## Ca2Pd3Zn intermetallic (R-3m), zirconium on the calcium site, 1 in 8
r2SCAN+SOC results
substitution energy E_sub: 1.0 eV

## FeAl6 intermetallic (Cmcm), nickel on the iron site, 1 in 4
r2SCAN+rVV10 results
substitution energy E_sub: -0.1 eV

## spinel TiS2, lutetium on the titanium site, 1 in 16
HSE06 results
remark: doubtful: it includes the strain energy of another functional's geometry
substitution energy E_sub: -0.1 eV

## GaIn7As6Sb2 (Pm), tin on the indium site (site 6 of 7), 1 in 14
vdW-DF2 results
remark: doubtful: it includes the strain energy of another functional's geometry
substitution energy E_sub: 0.4 eV